Calculated properties

Within ωB97M-V//PBE0-D3(BJ), the gas-phase reaction Ti(C5Me5)(NMe2)3 → Ti(C5Me5)H(NMe2)2 + MeN=CH2 (remark: not checked against measurements) is found to have a ΔH‡ (298 K), one step of 200.4 kJ mol⁻¹, a Gibbs activation energy of the one-step reaction at 298 K and 1 bar of 206 kJ mol⁻¹, a Gibbs activation energy of the one-step reaction at 500 K and 1 bar of 209 kJ mol⁻¹ and a Gibbs activation energy of the one-step reaction at 700 K and 1 bar of 211 kJ mol⁻¹. Within DFT-r2SCAN, a nitrogen antisite on the aluminum site (N_{Al}) in wurtzite aluminum nitride (#186) (defect charge of +2) is found to have a net atomic charge from Bader analysis for one N atom 0.0 Å from the center of the defect of 0.14 e, a q_Bader(N) averaged over 4 atoms 1.6 Å from the defect center of -1.48 e, a q_Bader(Al) averaged over 3 atoms 3.0 Å from the defect center of 2.39 e and a q_Bader(Al) averaged over 9 atoms 3.1 Å from the defect center of 2.39 e. The band of the bend of GeH bonded to three Ge (4 modes per cell) at the reacting site before the step Si2H6(g) → Si2H5* + H* (at two bonded surface atoms (bare Ge and bare Ge)) on Ge(110) with adsorbed H covering the rest of the surface (supercell cross-section 1.4 nm²) was studied in DFT-PBEsol (remark: not checked against measurements), where its surface-normal component of the infrared intensity per cell equals 1.7 km/mol. Within PBEsol on r²SCAN geometries, a copper atom occupying a vanadium lattice site (Cu_{V}) in divanadium nitride (#162) (chemical potentials bounded by the elemental phases or spontaneous vacancy formation, competing compounds not considered) (remark: not checked against measurements) is found to have an E_sol(Cu), V-rich, μ_Cu = E_bulk(Cu) of 2.81 eV and an E_sol(Cu), N-rich, μ_Cu = E_bulk(Cu) of 1.12 eV. Within r²SCAN on r²SCAN+rVV10 geometries, a W atom (bonded to 4 N, and to 2 O of the surface) of intact adsorbed W(NtBu)2(NMe2)2 on pristine (0001) facet of α-phase Al2O3 (surface coverage 0.73 nm⁻²) is found to have a ground-state Bader charge of W of 2.49 e. Within ωB97M-V/SMD//B3LYP-D4, the Si–C cleavage reaction Si(OSiH3)3–CH3 + 2 HF in water (cluster model of low-k OSG) (reactants plus 3 explicit H2O, preformed etchant complex conc. 1 M, associative mechanism) (remark: this method missed its lab check) is found to have a ΔG of the reactant complex vs. separated reactants (25 °C) of 35.5 kJ mol⁻¹, a ΔG‡(TS1) vs. separated reactants (Si–F formation + H transfer, 25 °C) of 81.8 kJ mol⁻¹, a ΔG(INT) vs. separated reactants (adduct, 25 °C) of 71.7 kJ mol⁻¹, a ΔG(25 °C) for separated reactants → TS2 (2 H transfers accompanying Si–C cleavage) of 177.0 kJ mol⁻¹ and a Gibbs free energy change from the separated reactants to the product complex at 25 °C of -67.1 kJ mol⁻¹. Within DFT-HSE06, a gold atom occupying a zinc lattice site (Au_{Zn}) in zinc-blende ZnSe (remark: a charge may not be stable) is found to have a q_max (stable charge states) of 1 e and a minimum stable charge q_min of -1 e. Within transition-state theory on optB88-vdW//r²SCAN+rVV10, the reaction EtI → C2H4I* + H* (by C-H scission; EtI = iodoethane) on pristine Cu(111) (supercell area 0.88 nm², p_gas = 10 Pa) (remark: r2SCAN+rVV10 missed its lab check on sticking probabilities; a lower path may exist; with estimated vibrations) is found to have a common logarithm of the forward reaction rate coefficient (per second, from the adsorbed state) at 250 °C of -1.0. Within ωB97X-D3(BJ), gaseous TiF4⁺ (doublet, cation of: titanium tetrafluoride) is found to have a charge on the Ti atom from Hirshfeld population analysis (HPA) of 1.06 e, a Hirshfeld q_min(F) of -0.11 e, a highest net charge on an individual fluorine atom from Hirshfeld population analysis of 0.27 e, a Ti Hirshfeld spin population of 0.01, a lowest spin population on an individual fluorine atom from Hirshfeld analysis of 0.02 and a highest Hirshfeld spin population among the fluorine atoms of 0.98. Within optB88-vdW//r²SCAN+rVV10, the reaction O-[C5H13O2Si]* + Hf(NMe2)4 → O-Hf(NMe2)3* + [C5H13O2Si]NMe2 (Hf(NMe2)4 = tetrakis(dimethylamido)hafnium) at a full inhibitor layer of trimethoxy(propyl)silane (bound by Si(nPr)(OMe)3 + H* → SiC5H13O2* + CH4O; 1.6 per nm²), less one molecule per cell, on amorphous Ta2O5 with 4.7×10¹⁴ OH/cm² (simulation cell cross-section 1.27 nm²) (remark: not checked against measurements; one patch of a glass that a learned potential made; other bonds change too; the slab has a lower form) is found to have a reaction energy from the separated reactants to the adsorbed products of -0.15 eV and an overall energy change of reaction from isolated reactants to isolated products of -1.38 eV. An O atom (neighbours Ga at 1.82 Å (which has 4 O), In at 2.06 Å (5 O), In at 2.22 Å (6 O)) in amorphous In-Ga-O with In:Ga = 3:1 (non-defective cell, melt-quench realization 4, spectrum broadened by 1 eV, photon energies calibrated using the experimental ZnO peak) was studied in r²SCAN with a full core hole (remark: such values missed their lab check; a learned potential made the glass), where its 5th peak energy in O K-XANES (of 5 peaks) equals 544.8 eV. Within HSE06 ΔSCF on r²SCAN geometries, a Zn atom (neighbours O at 1.95, 2.01, 2.07 and 2.13 Å; nearest metal Zn at 3.26 Å) in amorphous In-Zn-O with In:Zn = 5:1 (quenched sample no. 1, free of defects) (remark: not checked against measurements; a learned potential made the glass) is found to have a Zn 2p core-level shift (CLS) from the mean Zn binding energy in the pristine film of 0.20 eV. Within HSE06 on r²SCAN geometries, a Ga atom (neighbours O at 1.83, 1.86, 1.88 and 1.93 Å; nearest metal Zn at 2.79 Å; 3.61 Å from the defect) at interstitial H (charge 0; as H on metal; nearest metals Zn at 1.7 Å, Ga at 2.8 Å, Ga at 2.8 Å, Zn at 3.0 Å and Zn at 3.1 Å) in In-Ga-Zn oxide (amorphous, 1:3:2 metal atomic ratio) (remark: a learned potential made the glass; the structure isn't a minimum in HSE06; this method's Ga and In couplings were 30 to 70% too small in two measured radicals; the isotropic part lacks core polarization; this form is never the stable one in HSE06) is found to have an isotropic average Tr(A)/3 of the ⁶⁹Ga hyperfine tensor of -26.6 MHz, a principal ⁶⁹Ga hyperfine coupling constant of smallest magnitude of -24.9 MHz, a principal ⁶⁹Ga HFCC (middle in magnitude) of -27.0 MHz and a ⁶⁹Ga hyperfine principal value (largest in magnitude) of -28.0 MHz. a neutral Mo atom interacting with a neutral Tc atom in vacuum (head-on approach along the lowest potential curve found, at the stated c.m. energy) was studied in scalar-relativistic LDA (remark: not checked against measurements), where its distance of closest approach at 1 eV equals 1.548 Å, its distance of closest approach at 3 eV equals 1.516 Å, its distance of closest approach at 10 eV equals 1.433 Å, its distance of closest approach at 30 eV equals 1.300 Å, its distance of closest approach at 100 eV equals 1.100 Å and its distance of closest approach at 300 eV equals 0.899 Å. the gas-phase dissociative electron attachment e⁻ + MoOCl(OMe) → MoOCl⁻ + OCH3 was studied in r²SCAN-D4//ωB97X-D3(BJ) (remark: not checked against measurements; a ground state's spin is unsure), where its thermochemical threshold Eth(0 K) equals 2.73 eV. Within r²SCAN-D4/SMD//B3LYP-D4, Ge-Si bond oxidation by H2O2 + H3O⁺ (aqueous, Ge(SiH3)(OH)2-SiH3 cluster as a model for SiGe) (3 extra waters included explicitly, relative to the preassociated etchant at 1 M, multistep oxidation path) (remark: this method missed its lab check; the change with temperature is unreliable; ωB97M-V's barriers for Ge and SiGe are far above those from measured etch rates) is found to have a common logarithm of the transition-state theory (TST) rate per bond per second with 1 molar pre-associated etchant at 80 °C of -0.6. Within r²SCAN+rVV10, a single NH3 molecule on suspended graphene with one H-terminated nanopore (one six-atom ring missing, one H on each of 6 rim atoms) (translocation transition state) is found to have a COM–sheet midplane separation of 0.12 Å, an in-plane separation between the molecular center of mass (COM) and the center of the defect of 0.04 Å, an acute angle between the line from the molecule's N to the mean of its H and the sheet's normal of 52 degrees, a Bader charge of the molecule of 0.03 e, a minimum distance between N of the molecule and H of the sheet of 1.85 Å and a shortest distance from the molecule's H to the sheet's H of 1.48 Å. Within transition-state theory on optB88-vdW//r²SCAN+rVV10 (no better than guessing on published processes), the initial uptake of MoOF4 after the inhibitor acetylacetone (enol) (100 Pa; a layer with a one-molecule gap in each cell wherever it stays) on uncovered TiN(100) compared with amorphous SiO2 having an OH density of 4.1 nm⁻² (10 Pa precursor partial pressure) (remark: r2SCAN+rVV10 missed its lab check on sticking probabilities; first steps on ideal surfaces, not a film's selectivity; one patch of a glass that a learned potential made; the slab has a lower form; this approach missed its lab check on selectivity; uptake on TiN(100) may be too high) is found to have a log₁₀(r(TiN(100))/r(SiO2)), T = 250 °C of 0.1, a log₁₀(r(TiN(100))/r(SiO2)), T = 400 °C of 0.8 and a log₁₀(r(TiN(100))/r(SiO2)), T = 550 °C of 1.5. Within r²SCAN+rVV10//rev-vdW-DF2, the elementary step CH3CHCH3* + * → CH3CCH3* + H* on Al3Ti(110) with Al termination (remark: the same calculation in rev-vdW-DF2 missed its lab check) is found to have a transition-state energy relative to the adsorbed reactant of 1.44 eV. Within DD-RSH-CAM, a strontium atom occupying a gallium lattice site (Sr_{Ga}) in monoclinic gallium oxide (4i site, CN = 6 (O), mean d = 2.00 Å) is found to have a shortest Sr–O bond length, q = +1 of 2.20 Å, a strontium displacement from the lattice site in the +1 charge state of 0.17 Å, a shortest Sr–O bond length, q = 0 of 2.24 Å, a strontium displacement from the lattice site in the 0 charge state of 0.22 Å, a shortest Sr–O bond length, q = -1 of 2.25 Å and a strontium displacement from the lattice site in the -1 charge state of 0.20 Å. Al on Zr's site next to interstitial H in HfZrO4 (Pc) (polar orthorhombic phase, Hf and Zr in alternate (001) planes, charge -2, C1 symmetry, local vibrational mode: the highest of 3) was studied in DFT-r2SCAN, where its mode kinetic energy fraction on the defect H equals 0.98. Within r²SCAN-D4/SMD//B3LYP-D4, the aqueous cleavage of the Si-C bond of Si(OH)3-C≡CH (a cluster model of a low-k film, as made or after a plasma) by F⁻ (3 further explicit waters, etchant at 1 mol/L, an alternative to the lowest path found, associative path) (remark: this method missed its lab check) is found to have a maximum Gibbs energy rise from the reactants or any minimum to a later transition state at 25 °C of 54.4 kJ mol⁻¹. Within ωB97M-V//PBE0-D3(BJ), the gas-phase reaction W(NMe2)6 → WH(NMe2)5 + MeN=CH2 (remark: not checked against measurements) is found to have a reaction enthalpy at 298 K of 162.8 kJ mol⁻¹, a Gibbs energy change on reaction at 298 K and 1 bar of 95 kJ mol⁻¹, a Gibbs energy change on reaction at 500 K and 1 bar of 50 kJ mol⁻¹ and a Gibbs energy change on reaction at 700 K and 1 bar of 7 kJ mol⁻¹. An aluminum–vacancy defect pair (Al_{Si}–V_{Si}) in diamond cubic silicon (charge -1, spin 1, about D3d symmetry, nucleus: Si with 4 Si at 2.35 to 2.36 Å, 3.96 Å from the atom with the most spin, mean of 12 alike) was studied in PBEsol on HSE06 geometries (remark: the ground state is unsure; the isotropic part lacks core polarization), where its ²⁹Si isotropic hyperfine coupling constant equals -3.25 MHz and its b(²⁹Si) (A∥ = a + 2b) equals -1.36 MHz.